DFT results

Ru in P63/mmc, adsorbed atomic Si on the (0001) surface, unreconstructed, with the B step (close-packed, with a triangular microfacet), on the vicinal (01-19) surface with terraces 10.5 Å wide on average, between A and B steps in turn, one Si per 8.1 Å of step, with Si at the step, bonded to 1 Ru of the step's edge, 1 Ru of the terrace and 2 Ru of the step's foot by PBEsol (remark: not checked against measurements; on a coarse k-mesh; may be a saddle) -> E − E(most stable step site) 0.38 eV